Calculated properties

hexagonal Sr5Si7 [P-62m], (10-10) slab | r2SCAN+rVV10 | specific surface energy: 0.9 J m-2
trigonal NbAl3Ba3Si2O14 [P321] | DFT-r2SCAN | lattice thermal conductivity along the most conductive direction at 300 K (BTE, r2SCAN): 4.45 W/(m K)
CaHfPt2 [P4/mmm] | DFT-r2SCAN | density ρ: 12.67 g/cc | decomposition energy (negative if stable): 9 meV/atom | cohesive energy per atom: 6.06 eV/atom | density of states at the Fermi energy: 0.52 per eV per atom
fluorite cadmium fluoride [Fm-3m], temperature: 300 | Boltzmann equation in the hybrid HSE06 | avg. phonon linewidth/frequency (300 K, BTE, HSE06): 11.88 %
tetragonal Nb2Si [I4/mcm], (312) slab | DFT-r2SCAN | specific surface energy: 2.6 J m-2
orthorhombic Hg3TeS2 [Fdd2] | r2SCAN+rVV10 | volume: 28 Å³/atom
Ca2AgGa7 [P-4m2] | DFT-r2SCAN | calculated VBM–CBM gap: 0.0 eV
tetragonal SnMgAg2Se4 [P-42m] | Boltzmann equation in r2SCAN | r2SCAN Boltzmann-equation mean phonon linewidth relative to frequency at 300 K: 8.03 %
rhombohedral In3Cd2Li3 [R3m], (11-20) slab | r2SCAN+rVV10 | specific surface energy: 0.6 J m-2
tetragonal AlMnCu2Se4 [I-4] | r2SCAN, from the optical spectrum | ħω_p (Drude): 2.11 eV
orthorhombic Pb3HgHo2 [Cmmm] | DFT-r2SCAN | shear modulus μ: 26 GPa | modulus of elasticity in tension: 68 GPa
orthorhombic SrSbO2Cl [Cmcm] | AMSET without the carriers' screening of phonons (r2SCAN's bands fitted to HSE06's, with spin-orbit coupling) | Fröhlich scattering fraction for holes in the impurity-free crystal at 600 K: 99 % | ratio of the maximum p-type power factor along the best axis to the worst-axis power factor at the same carrier concentration (AMSET, 600 K): 20.7 | maximum p-type power factor along the best axis at 600 K from AMSET: 4.2 μW/(cm K²) | p-type conductivity at p = 10¹⁹ cm⁻³ and 600 K (AMSET): 1 S/cm | μp from AMSET at 600 K and 10¹⁹ holes/cm³: 1 cm² V⁻¹ s⁻¹
Tl2CdGeTe4 [I-42m] | r2SCAN+rVV10 | electron DOS mass: 0.61 mₑ | density of states effective mass of holes mdh: 0.58 mₑ | smallest splitting between the lowest and next conduction bands near the conduction band minimum: 0.86 eV | smallest principal value of the conduction-band effective mass tensor: 0.23 mₑ | electron effective mass in the heaviest direction: 0.24 mₑ | energy separation between the CBM and the opposite-spin conduction band edge: 0.00 eV
orthorhombic GaZnON [Pmc21] | G0W0 with spin-orbit coupling | calculated VBM–CBM gap: 2.1 eV
trigonal calcium pyroniobate [P-31m] | DFT-r2SCAN (remark: without LO-TO splitting) | highest optical phonon frequency at Γ: 912 cm-1
Lu2TeO6 [P42/mnm] | DFT-HSE06 | calculated VBM–CBM gap: 4.7 eV